Calculated properties

| formula | symmetry | case | method | remark | a_iso(²⁷Al) [MHz] | ²⁷Al anisotropic hyperfine constant b (A∥ = a + 2b) [MHz] |
|---|---|---|---|---|---|---|
| AlN | - | substitutional strontium impurity at the aluminum site, charge 0, spin 1/2, about Cs symmetry, nucleus: Al with 4 N at 1.87 to 1.90 Å, 3.2 Å from the atom with the most spin, mean of 2 alike | PBEsol on HSE06 geometries | the isotropic part lacks core polarization | 0.81 | 0.41 |
| alpha-Al2O3 | R-3c | C on O's site next to F on O's site, charge +1, spin 1, about C1 symmetry, nucleus: Al with 4 O at 1.80 to 1.91 Å, 1 F at 1.97 Å and 1 C at 2.09 Å, 2.09 Å from the atom with the most spin | PBEsol on HSE06 geometries | the ground state is unsure; the isotropic part lacks core polarization | 46.4 | 6.77 |